1. Eu4SSe2Te (space group Cmmm, No. 65): PBEsol lattice parameter a 8.526 Å, b lattice parameter 12.03 Å, lattice constant c 4.243 Å, ρ 7.063 g/cm³, mean nearest-neighbour (NN) spacing 2.952 Å
2. PtBiTe (space group Pmn2_1, No. 31), ε_[001] = +0.8%, uniaxial: r2SCAN lattice parameter a 4.245 Å, b lattice parameter 5.540 Å, lattice constant c 6.758 Å, ρ 11.11 g/cm³, mean nearest-neighbour (NN) spacing 2.753 Å, d_min(Pt–first shell) 2.734 Å; vs lab value: unstrained PtBiTe (maslovite, Pa-3): density = 11.81 g/cm³
3. Nb3CoAl3Si2 (space group P-62m, No. 189): r2SCAN lattice parameter a 6.557 Å, lattice constant c 3.530 Å, ρ 5.997 g/cm³, mean nearest-neighbour (NN) spacing 2.509 Å
4. B3 BeS, -1% (111) biaxial strain: r2SCAN lattice parameter a 4.847 Å, ρ 2.397 g/cm³, mean nearest-neighbour (NN) spacing 2.095 Å, d_min(Be–first shell) 2.095 Å, longest Be–X distance (X = first-shell neighbor) 2.110 Å, ε_⊥ (normal to the (111) plane) 0.378 %; vs lab value: unstrained BeS (cubic, F-43m): density = 2.37 g/cm³ (theoretical density); unstrained BeS (zincblende, F-43m): a = 4.85 Å (298 K)
5. Sc2TiZnN (space group P4/mmm, No. 123): r2SCAN lattice parameter a 4.356 Å, lattice constant c 4.136 Å, ρ 4.594 g/cm³, mean nearest-neighbour (NN) spacing 2.299 Å
6. Sc2Te (space group I4/mmm, No. 139), +3% (001) biaxial strain: r2SCAN lattice parameter a 4.234 Å, lattice constant c 15.70 Å, ρ 5.133 g/cm³, mean nearest-neighbour (NN) spacing 2.945 Å, d_min(Sc–first shell) 2.920 Å, longest Sc–X distance (X = first-shell neighbor) 3.049 Å
7. InGa3P2Sb2 (space group P-4m2, No. 115): r2SCAN lattice parameter a 4.176 Å, lattice constant c 11.81 Å, ρ 5.072 g/cm³, mean nearest-neighbour (NN) spacing 2.522 Å
8. MoF3 (space group R-3c, No. 167): HSE06 (remark: not the ground state) lattice parameter a 5.371 Å, lattice constant c 14.26 Å, ρ 4.277 g/cm³, mean nearest-neighbour (NN) spacing 2.052 Å; vs lab value: a = 5.208, c = 14.409 Å (VF3 type), density = 4.64 g/cm³ (hexagonal, 298 K)